Simulation summary

OSb2Se2 in C2/m was studied in r²SCAN+D3(BJ), where its mean distance from the Sb site to its first shell of neighbours equals 2.564 Å.